With r²SCAN and r²SCAN+rVV10, we obtain for In2S3 [Imm2] (remark: signs depend on the cell's orientation) a lattice-mediated part of the Pockels coefficient r51 of 12.8 pm/V, a lattice-mediated part of the Pockels coefficient r13 of 0.41 pm/V, a lattice-mediated part of the Pockels coefficient r23 of -0.64 pm/V, a lattice-mediated part of the Pockels coefficient r42 of -0.45 pm/V and a lattice-mediated part of the Pockels coefficient r33 of -0.61 pm/V.

With r²SCAN+SOC, we obtain for conduction-band electrons in tetragonal PtSnO4 [I41md] (remark: The undoped crystal's own electrons and holes change the coefficient by 10 μV/K or more up to 10¹⁸ per cm³ at 900 K, and the second set's often at heavier doping and lower temperature too. Those values hang on the gap, and on giving electrons and holes the same relaxation time. r2SCAN usually makes a gap too narrow. HSE06 gives these bands a gap of 2.63 eV) a thermopower at 900 K for a doping level of 1e+18 cm⁻³ of -686 μV K⁻¹, a thermopower at 900 K for a doping level of 1e+19 cm⁻³ of -503 μV K⁻¹, a thermopower at 900 K for a doping level of 1e+20 cm⁻³ of -313 μV K⁻¹ and a thermopower at 900 K for a doping level of 1e+21 cm⁻³ of -158 μV K⁻¹.

Calculations on triclinic Sr4Sn4O11 [P1] with r2SCAN meta-GGA (remark: signs depend on the cell's orientation) yield a linear electro-optic coefficient r42 of 1.31 pm/V, a linear electro-optic coefficient r51 of 0.95 pm/V, a linear electro-optic coefficient r43 of -0.90 pm/V, a linear electro-optic coefficient r41 of -0.63 pm/V, a linear electro-optic coefficient r53 of 0.58 pm/V and a linear electro-optic coefficient r52 of 0.16 pm/V.

With r²SCAN+SOC, we obtain for electrons in TaS3 [P21/m] (remark: The undoped crystal's own electrons and holes change the coefficient by 10 μV/K or more up to 10¹⁹ per cm³ at 300 K, up to 10²⁰ at 600 K and up to 10²⁰ at 900 K, and the second set's often at heavier doping and lower temperature too. Those values hang on the gap, and on giving electrons and holes the same relaxation time. r2SCAN usually makes a gap too narrow. HSE06 gives these bands a gap of 0.49 eV) a thermopower at 600 K for a doping level of 1e+18 cm⁻³ of -10 μV K⁻¹, a thermopower at 600 K for a doping level of 1e+19 cm⁻³ of -46 μV K⁻¹, a thermopower at 600 K for a doping level of 1e+20 cm⁻³ of -150 μV K⁻¹ and a thermopower at 600 K for a doping level of 1e+21 cm⁻³ of -27 μV K⁻¹.

Calculations on rhombohedral Ba2CuO2Br [R-3m] with r²SCAN+rVV10 yield a √⟨u²⟩ per Cartesian component for Ba at 0 K of 0.041 angstrom, a √⟨u²⟩ per Cartesian component for Cu at 0 K of 0.050 angstrom, a √⟨u²⟩ per Cartesian component for O at 0 K of 0.064 angstrom and a √⟨u²⟩ per Cartesian component for Br at 0 K of 0.052 angstrom.

Calculations on orthorhombic CaYRh2Zn [Imm2] (at 600 K) with r2SCAN meta-GGA yield a median mean free path of heat carriers of 9.0 nm, a median group velocity vg of the heat carriers of 2.1 km/s and a median lifetime of heat-carrying phonons of 3.7 ps.

With HSE06+SOC, we obtain for CdI2-type hafnium ditelluride an intrinsic a-axis conductivity per unit relaxation time (σa/τ) at T = 300 K of 56 ×10¹⁸ per Ω m s, an intrinsic a-axis conductivity per unit relaxation time (σa/τ) at T = 600 K of 61 ×10¹⁸ per Ω m s, an intrinsic a-axis conductivity per unit relaxation time (σa/τ) at T = 900 K of 68 ×10¹⁸ per Ω m s, a ratio of c-axis electrical conductivity to relaxation time at 300 K without doping of 10 ×10¹⁸ per Ω m s, a ratio of c-axis electrical conductivity to relaxation time at 600 K without doping of 11 ×10¹⁸ per Ω m s and a ratio of c-axis electrical conductivity to relaxation time at 900 K without doping of 12 ×10¹⁸ per Ω m s.

With r2SCAN meta-GGA, we obtain for tetragonal MgGaAlO4 [P4122] a high-frequency dielectric constant of 3.24, an ionic part of the relative permittivity of 5.36, an index of refraction (n) of 1.80, a birefringence δ of 0.001, an optical reflectivity at photon energies below Eg of 0.082 and an electronic contribution to the polarizability of 6.88 Å³ per formula unit.

Calculations on triclinic Mg2Cr2O7 [P-1] with HSE06 hybrid DFT yield a high-frequency dielectric constant of 3.82, an index of refraction (n) of 1.95, a birefringence δ of 0.108, an optical reflectivity at photon energies below Eg of 0.104 and an electronic contribution to the polarizability of 15.1 Å³ per formula unit.

Calculations on tetragonal KAu2O4 [I41/a] with r2SCAN meta-GGA yield a √⟨u²⟩ per Cartesian component for K at 298 K of 0.127 angstrom, a √⟨u²⟩ per Cartesian component for Au at 298 K of 0.085 angstrom and a √⟨u²⟩ per Cartesian component for O at 298 K of 0.109 angstrom.

Calculations on rhombohedral TiNb3O6 [R-3] with r²SCAN+U yield an average linear coefficient of thermal expansion (CTE) at 1000 K of 6.4 10⁻⁶/K and an average linear coefficient of thermal expansion (CTE) at 1300 K of 6.5 10⁻⁶/K.

Calculations on rhombohedral SrBiO3 [R3] with r2SCAN meta-GGA yield a shortest Bi–O bond length of 2.13 angstrom and a shortest Sr–O bond length of 2.40 angstrom.